Computed values

HfW₃ in P4/mmm, #123 | DFT-r2SCAN | cell volume per atom 17 Å^3/atom
Sc₄InAl₂N₇ in R3m, #160 | DFT-PBEsol | lowest zone-centre optic mode frequency (negative when imaginary) 84.72 1/cm | average ε_∞ 8.775 | direction-averaged lattice contribution to the thermal conductivity at 300 K 11.01 W/m·K | κ_lat ⊥ c at 300 K 12.11 W/m·K | lattice contribution to the c-axis thermal conductivity at 300 K 8.807 W/m·K | mean κ_lat of the monoisotopic crystal at T = 300 K 11.01 W/m·K
Pd₄PtAg₄ in I4/mmm, #139, under uniaxial strain of -1% in the [001] direction | EAM (force field) | cell volume per atom 16 Å^3/atom
Cs₂NaAlF₆ in Fm3̄m, #225 | DFT-PBEsol (remark: doubtful) | m_h* (harmonic average over directions) 4.266 m_e
CaLaCu₂As₂ in P3̄m1, #164 | DFT-HSE06 (remark: doubtful: it includes the strain energy of another functional's geometry) | formation energy -1.0 eV atom⁻¹
SrNaN in I4mm, #107 | PET-OMAD-S+D3(BJ) (machine-learned potential) | formation energy 0.1 eV atom⁻¹
As2S2Se in R-3m, on the lattice of Sb2S2Se | DFT (LDA) (remark: without LO-TO splitting) | top zone-centre optical mode 254 1/cm
CsKZrF6 in P312 | DFT-r2SCAN (remark: doubtful) | m_h* (harmonic average over directions) 3.564 m_e